| formula | system | method | remark | result |
|---|---|---|---|---|
| otherwise H-saturated Si(001)(2×1) containing rebonded SB steps | reaction GeCl4(g) → GeCl3* + Cl* (dissociative adsorption) at the two atoms of the upper terrace's last dimer (bare Si and bare Si), A = 4.73 nm² per surface cell | r²SCAN+rVV10 | this method missed its lab check on barriers | Ea (relative to the adsorbed state) 0.18 eV; transition-state energy relative to the separated reactants -0.17 eV; barrier for the reverse reaction 3.01 eV; maximum uphill energy along the reaction pathway, from any state to any later one 0.18 eV |
| α-cristobalite SiO2(101) with 4.9 single silanols per nm² | reaction O-Mo(NtBu)2(NMe2)* + H2O → O-Mo(NtBu)(NHtBu)(NMe2)(OH)* (addition across a double bond; following O-H* + Mo(NtBu)2(NMe2)2 → O-Mo(NtBu)2(NMe2)* + HNMe2; the grafted Mo is bonded to one O of the surface), 1.63 nm² cell | RPBE//r²SCAN+rVV10 | not checked against measurements | Ea (relative to the adsorbed state) 0.82 eV; transition-state energy relative to the separated reactants 0.58 eV |
| Ge(111) capped by a monolayer of H, one on each topmost Ge | etch step I2(g) → I (on its neighbour I) + I (on the site's own Ge), with the surface's Ge-I parted (the first reaction of I2 near the Ge-Ge back bond of (*Ge)GeI3; once the site has reacted with 2 HI), surface area of 1.25 nm² per cell | rev-vdW-DF2//r²SCAN+rVV10 | r2SCAN+rVV10 missed its lab check on barriers; another bond may react more easily | activation energy Ea, referenced to the adsorbed state 0.66 eV; transition-state energy relative to the separated reactants -0.04 eV; reverse activation barrier, Ea,rev 0.64 eV |